Computed values

crystal & space group & case & method & remark & result \\
\hline
the reaction Hf(NH3)Cp2* → Hf(NH3)(Cp)* + (Cp)* on Hf/N-terminated HfN(100) & - & - & optB88-vdW//rev-vdW-DF2 & this method puts whole depositions too far uphill & reaction energy for separately adsorbed reactants and products 0.14 eV \\
Al2O3 (amorphous) contacted on both sides by TaN(001) & - & O atom (bonded to 3 Al at 1.80 to 1.90 Å; 3.8 Å into the amorphous Al2O3 from the electrode's outer plane) in a stack & PBEsol ΔSCF on r2SCAN geometries & atoms' shifts narrowly missed their lab check; one small model of the interface; the stack has a lower, rebuilt form; the oxide's binding energies are probably too high & Fermi-level-referenced O 1s binding energy (calibrated with one measured line) 532.06 eV \\
monolayer of MoS2, then modified (added F: 2.9 per nm²) & - & recoil ejection of F from the surface, kick along the outward normal to the F atom, which has 1 F-Mo bond to the surface and is outermost, 1.40 nm² cell at 0 K & r²SCAN & - & pre-kick F-Mo surface-attachment bond length 1.88 Å; q(F) of the kicked atom (Bader partitioning, before recoil) -0.53 e; average QTAIM charge of the Mo atoms directly bonded to it before the impulse 2.05 e \\
α-Ga2O3 (R-3c) with Ge on 3.12% of the Ga sites (1.3×10²¹ cm⁻³) & - & periodic array of neutral dopants, at the undoped r2SCAN lattice, no spin-orbit coupling & LAK on r2SCAN geometries & the same calculation in HSE06 missed its lab check & calculated bandgap shift of the undoped host with the same number of added electrons and a uniform compensating background -0.014 eV; electron optical mass in the jellium-doped pure host at equal carrier density 0.438 m_e; unscreened plasma energy ħω_p of the undoped host at the same electron density in jellium 2.02 eV \\
zinc selenide & - & H-vacancy pair (H_i–Va_Se), charge -1, C2v symmetry & RPBE at r2SCAN's lattice & the cell may be too small & average H–Zn bond length (2 bonds of the defect H, 64-site supercell, single k-point) 1.710 Å \\
clean m-HfO2(-111) & - & surface Hf atom (bonded to 6 O and H; 1.4 Å below the adsorbate-free surface's top heavy atom; one of 3 alike) beside intact adsorbed Si2H6, coverage 0.76 per nm² & r2SCAN on r2SCAN+rVV10 geometries & at best metastable, as a reacted form is lower & Hf Bader charge (ground state) 2.60 e; final-state Bader charge of Hf, including the core-hole charge 2.70 e; range of initial-state Hf 4f7/2 core-level shifts among like atoms (max − min) 0.26 eV \\
the gas-phase dissociation TeCl(OSiMe3)⁻ → Te(OSiMe3)⁻ + Cl & - & - & ωB97M-V//ωB97X-D3(BJ) & not checked against measurements & dissociation energy D_0 2.85 eV \\
hydroxylated α-Al2O3(0001) with a bridging OH density of 15.3 nm⁻² & - & band of the O-H stretch of hydrogen-bonded OH bonded to two Al and Ti (the higher in wavenumber of 2 such; one mode per cell) at the reacting site after the step O-SiMe3* + TiCl4 → O-TiCl3* + SiMe3Cl (earlier: SiMe3(NMe2) binds at O-H and loses NMe2 as HNMe2), 1.4 nm² cell & PBEsol & such values missed their lab check in r2SCAN+rVV10; the product may have lower forms & ν̃_harm 3229 1/cm \\
amorphous In-Ga oxide (In:Ga = 1:5) & - & Ga atom (neighbours O at 1.87, 1.90, 1.96 and 1.98 Å; H at 1.61 Å; nearest metal Ga at 2.75 Å; 1.61 Å from the defect) at an O vacancy with two H 3.9 and 4.1 Å away (charge 0; as two H on metals; the missing O was bonded to 3 Ga; the metals nearest to the vacant site are Ga at 2.1 Å, Ga at 2.1 Å, Ga at 2.8 Å, Ga at 2.9 Å and Ga at 2.9 Å) & r2SCAN ΔSCF & not checked against measurements; a learned potential made the glass; includes a lasting rearrangement of the glass & Ga 2p core-level shift (CLS) from the mean Ga binding energy in the pristine film -0.65 eV \\
a-InGaZnO (In:Ga:Zn = 1:4:1) & - & O atom (of a hydroxyl; neighbours In at 2.16 Å (which has 6 O), In at 2.45 Å (6 O); H at 0.970 Å; 0.97 Å from the defect) at interstitial H (charge +1; as a hydroxyl; nearest metals In at 2.5 Å, In at 2.7 Å, Ga at 3.0 Å, In at 3.2 Å and In at 3.3 Å) & r2SCAN with a full core hole & such values missed their lab check; a learned potential made the glass & shift in the O K-edge absorption threshold with respect to the same atom without the defect 1.65 eV; O K-edge XANES centroid shift (same atom, with defect minus without) 0.29 eV \\
PbZrO3 & Pbam & interstitial Mn & r²SCAN & - & nearest-neighbor Mn-O distance (charge state -4) 1.99 Å; nearest-neighbor Mn-O distance (charge state -5) 1.96 Å \\
oxygen interstitial in low-density a-InGaZnO4 with a density of 5.53 g cm⁻³ & - & Fermi level at the conduction band minimum, against ½O2 & HSE06 (relaxed in HSE06) & a learned potential made the glass; not checked against measurements, and a related check on crystals missed & formation energy standard deviation among defect sites, charge -1 0.29 eV; formation energy standard deviation among defect sites, charge -2 0.38 eV \\
β-silicon nitride & P6_3/m, No. 176 & vacancy-O pair (Va_N–O_N), on the N site with 3 Si neighbours at a mean 1.73 Å and the N site with 3 Si neighbours at a mean 1.74 Å, net spin 0 μB at charge +2 and 1 μB at charge +1, in a metastable form at charge +2 & DD-r2SCAN & one charge is never the lowest (negative U); the pair isn't bound at some charges; such values missed their lab check & luminescence band width at 0 K for capture of an electron by the defect with charge +2 0.57 eV; free-to-bound emission linewidth at 0 K (hole capture in charge state +1) 0.53 eV \\
aluminum & Fm-3m, No. 225 & complex of substitutional Cu_Al with off-centre S_Al, 108-site supercell, 4.34 Å apart, on lattice sites 3.99 Å apart, sharing no host neighbours, S beside 3 Al & RPBE on rescaled r2SCAN geometries & the same calculation in r2SCAN missed its lab check on indium's pairs in Cu and Ag; may include binding to the vacancy beside S; may not be converged with the k-mesh & E_bind (> 0 attractive, < 0 repulsive) -0.001 eV \\
GaF3(01-12) at its fivefold site & - & ligand transfer F* + HBr → Br* + HF, which hands Br to a top Ga atom (originally bonded to 5 F), 2.01 nm² cell & transition-state theory on r2SCAN+rVV10 & this method missed its lab check on barriers; a higher saddle may lie on the way; a lower path may exist; the products lie above the transition state; the saddle covers only a later part of the step & log10 of the rate per vacant site in s⁻¹ for barrier crossing from the gas phase, 1 Torr and 350 °C 4.5; log k (k in s⁻¹) for barrier crossing from the initial state at 150 °C 2.7; log k (k in s⁻¹) for barrier crossing from the initial state at 250 °C 4.8; log k (k in s⁻¹) for barrier crossing from the initial state at 350 °C 6.2 \\
2×2 Al adatom structure of clean AlN(000-1) & - & neutral Sc atom on Al's site, 1.00 nm² cell & r2SCAN+rVV10 & - & Bader charge of the Sc atom (in an adatom's place) 1.81 e; Bader charge of Sc in the second atomic layer 1.98 e; Bader atomic charge of Sc in the fourth atomic layer from the surface 1.88 e; net atomic charge of Sc from Bader analysis, sixth layer 1.89 e \\
interfacial Si dangling bond (O₂Si back-bonds) at the Si(111)/SiO2 interface & - & 1.4 Å into the amorphous SiO2 from interface 1, total charge 0, reaction: Si• + H2O → Si-OH + H & r²SCAN & one path at one site in one model; the bonds that change differ from those named; the released atom ends up bonded, not free; an end point may not be fully relaxed; only one step of a longer route, starting from an intermediate; not checked against measurements & E_TS − E(DB⁰) − E(H2O, gas) -0.53 eV; final-state energy relative to the isolated neutral dangling bond and gas-phase H2O -1.20 eV \\
Ge(111):H & - & neutral Te atom on Ge's site, 1.25 nm² cell & RPBE//r2SCAN+rVV10 & r2SCAN+rVV10 missed its lab check & segregation energy from layer 8 to the surface layer, negative if favorable 0.97 eV; segregation energy from the eighth atomic layer to the fourth atomic layer (negative if favourable) 0.07 eV; 8th-to-top-layer segregation energy including loss of the site's H as ½ H2(g), negative if favoured -1.75 eV \\
a free-standing (100) film of 8 cation layers cut from tetragonal (P42/nmc) Hf0.5Zr0.5O2 & - & indexed on a 3.6 × 3.6 × 5.2 Å cell, Hf and Zr in alternate planes, with 1 × (O added as a peroxide) on each face per 37 Å² cell & HSE06 on r2SCAN+rVV10 geometries & not checked against measurements & relative energy of the parent bulk polymorph, referenced to bulk monoclinic P21/c 124.3 meV per cation \\
adsorbed H2O on Ru(0001) with preadsorbed CH2CHCHCH2 at 2.0 per nm² & - & 1.02 nm² cell & rev-vdW-DF2 & this method missed its lab check on clean surfaces & binding energy to the surface (negative if bound) -0.46 eV; adsorption energy relative to that on the clean surface (positive = destabilized) 0.15 eV \\
Si3Ge (P-4m2) doped with vanadium to 7.5×10²⁰ cm⁻³ (2.08% of the silicon sites) & - & ordered alloy, periodic array of neutral dopants, site beside 2 Si and 2 Ge, at the undoped r2SCAN lattice, site symmetry mm2 & r²SCAN & not checked against measurements; another form is close in energy, and other methods may prefer it & average bond length around V 2.447 Å; minimum nearest-neighbour distance of V 2.438 Å; maximum nearest-neighbour distance of V 2.457 Å; V off-center displacement 0.05 Å; total magnetic moment per dopant 1.03 Bohr magnetons; mean radius R_1 of the replaced atom's first coordination shell in the dopant-free host 2.379 Å \\
Al diffusion along the Σ3(112)[1-10] symmetric tilt GB in fcc Cu & - & - & r²SCAN & this method missed its lab check & vacancy-mediated migration barrier of substitutional Al on Cu sites along [1-10], as an Al–vacancy pair 0.48 eV; vacancy-mediated migration barrier of substitutional Al on Cu sites along [11-1], as an Al–vacancy pair 0.73 eV; E_m of the Al interstitial/interstitialcy along [1-10] 0.60 eV; E_m of the Al interstitial/interstitialcy along [11-1] 0.63 eV \\
ruthenium aluminide & Pm-3m, No. 221 & randomly distributed Sb_Al substitutional defects, 6.1 per 100 lattice sites, or 12% of the Al sites, atoms at rest, averaged over directions & r2SCAN + Kubo-Greenwood on PBEsol geometries & - & residual (zero-temperature) resistivity 3.1 μΩ cm; residual resistivity per unit defect concentration 0.51 μΩ cm per % of sites \\
aqueous [InBr2(H2O)4]⁺ & - & octahedral, singlet & ωB97M-V/SMD//B3LYP-D4 with no outer waters & - & In–Br Wiberg BO 0.76; lowest In–O(H2O) WBI 0.26; In–H₂O Wiberg bond order (highest value) 0.27 \\